DFT results

According to HSE06, monoclinic Cd2 S1 Se1 Te6 Zn6 (space group Cm) has an excess enthalpy over a mechanical mixture of R3m CdZn3SeTe3 and R3m CdZn3STe3 of -0.153 meV/atom.